{"compound": "clean Si(111)-2×2 with adatoms", "system": "band of the bend of SiH bonded to four Si (2 modes per cell) at the reacting site after the step Si2H6(g) → Si2H5* + H* (at an adatom and the nearest rest atom (bare Si and bare Si)), cell covering 1.5 square nanometres", "method": "rev-vdW-DF2", "remark": "not checked against measurements; the product may have lower forms", "per-cell infrared absorption intensity for light polarized normal to the surface [km/mol]": 0.0}